Compound & System & Functional & Remark & Shift of the vacuum level from the unmodified surface (against the potential deep in the slab) [eV] \\
\hline
a rearranged form of amorphous Al2O3 with OH, after replacing 5.4 OH per nm² by F & 1.11 nm² cell & rev-vdW-DF2//r2SCAN+rVV10 & a rebuilt layer, which a real surface needn't reach; one patch of a glass that a learned potential made & 1.59 \\
rearranged bare monoclinic HfO$_2$(001) after adsorption of 11.4 HCl/nm² & surface area of 1.05 nm² per cell & RPBE//r2SCAN+rVV10 & a rebuilt layer, which a real surface needn't reach & 0.39 \\
initially bare anatase TiO2(101), after replacing 7.8 O per nm² by 2 Cl each & 1.16 nm² cell & r2SCAN+rVV10 & a rebuilt layer, which a real surface needn't reach & 1.42 \\
restructured pre-fluorinated m-ZrO$_2$($\bar{1}$11) carrying F, after O-to-F exchange of 3.0 O nm⁻² at 2 F per O removed & surface area of 1.33 nm² per cell & r2SCAN+rVV10 & a rebuilt layer, which a real surface needn't reach & -0.24 \\
initially bare C-type (bixbyite) In$_2$O$_3$(111) after HBr adsorption to a surface coverage of 1.7 per square nanometer & surface area of 1.78 nm² per cell & rev-vdW-DF2//r2SCAN+rVV10 & - & -0.09 \\
Si(111):Cl with one Cl on every top-layer Si atom, plus 10.4 adsorbed Cl per nm² & surface area of 1.15 nm² per cell & RPBE//r2SCAN+rVV10 & a rebuilt layer, which a real surface needn't reach; r2SCAN+rVV10 missed its lab check on level shifts & 0.20 \\
β-Si3N4(0001) with 6.0 NH2 and 6.0 NH per nm², after adsorbing 4.0 HCl per nm² & 1.50 nm² cell & RPBE//r2SCAN+rVV10 & - & 1.92 \\
initially bare wurtzite ZnO(10$\bar{1}$0) after replacing 0.7 O per nm² by 2 F apiece & surface area of 1.34 nm² per cell & rev-vdW-DF2//r2SCAN+rVV10 & - & 0.22 \\
single-layer MoS$_2$ after substitution of 5.7 S/nm² by Cl & surface area of 1.40 nm² per cell & RPBE//r2SCAN+rVV10 & a rebuilt layer, which a real surface needn't reach & -0.63 \\
F adsorbed on clean GaN(10$\bar{1}$0), coverage 6.1 nm⁻² & surface area of 0.99 nm² per cell & HSE06//r2SCAN+rVV10 & a rebuilt layer, which a real surface needn't reach & 1.91 \\
AlN(10$\bar{1}$0) slab with 4.3 HCl per nm² adsorbed on its originally bare surface & surface area of 0.93 nm² per cell & HSE06//r2SCAN+rVV10 & - & 1.79 \\
initially clean Ge(100)-p(2×2) with buckled dimers after adsorption of 12.5 Cl atoms per nm² & surface area of 1.28 nm² per cell & RPBE//r2SCAN+rVV10 & a rebuilt layer, which a real surface needn't reach; r2SCAN+rVV10 missed its lab check on level shifts & 1.57 \\